Simulation summary

Crystal & System & Functional & Remark & Result \\
\hline
3-cation-layer free-standing (0001) slab of hexagonal wurtzite AlN (P63mc) & 2×2 supercell, 3 OH⁻ adsorbed on the positive surface and as many H⁺ on the negative surface per 33 Å² cell & r2SCAN+rVV10 & the same calculation in HSE06 missed its lab check; sensitive to the arrangement of H; the k-mesh can miss a band edge & ionization energy from the bulk VBM at the positive polar surface 5.48 eV; IE from the bulk valence band edge (P⁻ face) 4.64 eV \\
vacuum-separated HfO2 (111) slab containing 5 cation planes and constructed from the cubic structure (space group Fm-3m) & at -1.5% biaxial strain, bare, held to its symmetry & r2SCAN+rVV10 & not checked against measurements; keeps its phase only while its symmetry is held; the k-mesh can miss a band edge & mean IE of the two faces 7.38 eV; electron affinity averaged over both surfaces 2.84 eV; calculated band gap (counting any surface states) 4.54 eV \\